Calculated properties

1. Cs5AgCl4 [R-3m]: r2SCAN, of the electrons alone, at long wavelengths n 1.675, linear birefringence 0.093
2. LuPt2Si [Pnma]: r²SCAN r.m.s. velocity on the Fermi surface 4.29 10⁵ m/s
3. BaZnO2 [P3121]: HSE net magnetization 0.00 Bohr magnetons per atom
4. LiAl(CN2)2 [C2/m]: LDA cell volume per atom 9.3 Å^3/atom